Simulation summary

When tetragonal SrPd₉Sb₂ in I4₁/amd, tetragonal is calculated with DFT-r2SCAN, the avg. Im ε_inter for λ from 800 to 2500 nm is 41.
We ran DFT-r2SCAN on orthorhombic La₃Ga₃Ge₂ in Cmcm, orthorhombic and found that its avg. Im ε_inter for λ from 800 to 2500 nm is 30.
When Ag9ZnGa2 in P4/mmm is calculated with DFT-r2SCAN, the avg. Im ε_inter for λ from 800 to 2500 nm is 32.
When trigonal BaSrPt in P3m1, trigonal is calculated with r2SCAN+rVV10, the avg. Im ε_inter for λ from 800 to 2500 nm is 21.